Simulation summary

Q: What does HSE06 on r2SCAN+rVV10 geometries give for a free-standing (010) slab of polar orthorhombic (Pca21) HfO$_{2}$ with 6 cation layers (polar axis [001], HCl-covered surfaces (2 HCl/26 Å² each)) (remark: this method missed its lab check; sensitive to the arrangement of H; the k-mesh can miss a band edge)?
A: The ionisation energy (from the bulk band edge, mean of both faces) is 9.55 eV.

Q: What does r2SCAN+rVV10 give for a free-standing (011) film of 8 cation layers cut from monoclinic (P21/c) ZrO2 (with 3 NH3 taken up on each face per 38 Å² cell) (remark: not checked against measurements; sensitive to the arrangement of H; the k-mesh can miss a band edge)?
A: The ionisation energy (mean of both faces) is 4.24 eV, the electron affinity (mean of both faces) is 0.72 eV and the computed band gap (counting any surface states) is 3.5 eV.